Simulation summary

1. BaPbI (No. 166), uniaxial ε_[11-20] = +3%, ε⊥ = 0: SOGGA calculated band gap 0.00 eV
2. CuPbAsO4 (No. 2), under biaxial strain of -0.75% in the (001) plane: DD-r2SCANH calculated band gap 4.11 eV